crystal	space group	case	functional	result
Ti4AlC3	P63/mmc	(0001) surface	r2SCAN	surface energy per unit area 2.13 J/m^2
Mo2O5 (molybdenum(V) oxide)	Pc, no. 7	-	r²SCAN+U	E(lowest non-altermagnetic order) − E(lowest altermagnetic order) -66.0 meV per magnetic atom
CdZn2Be2Te5	C2, no. 5	-	r²SCAN+rVV10	formation enthalpy -0.49 eV atom⁻¹
Pb2ScOsO6 (0001)	R3, no. 146	-	r2SCAN	surface energy per unit area 0.04 J/m^2
Cu3FeIn2Te6	P-4m2, no. 115	-	r²SCAN+rVV10	largest site-resolved magnetic moment 3.42 μ_B; net magnetization 0.00 T; energy advantage of parallel spin alignment over the best alternative arrangement -301 meV per magnetic atom
LaAl3Te6	P4/ncc, no. 130	-	r²SCAN+rVV10	calculated energy band gap 1.62 eV
Sr2ZnI6	P-1, no. 2	-	r2SCAN	atomic volume 43.1 A^3/atom
CdZnSnBiSbTe	P3m1	(11-20) surface	r²SCAN+rVV10	surface energy per unit area 0.48 J/m^2